compound & symmetry & case & theory & remark & basal-plane diffusion activation energy Q, E$_f$ + E$_m$, stoichiometric composition at 300 °C [eV] & Q∥c (formation plus migration), stoichiometric crystal at 300 °C [eV] \\
\hline
WSi$_2$ & I4/mmm & paired W and Si vacancies & DFT (r2SCAN) & this method missed its lab check on diffusion in compounds; a lower path may exist; uses lower magnetic states in which it wasn't relaxed; may not be converged with the cell's size & 7.89 & 9.27 \\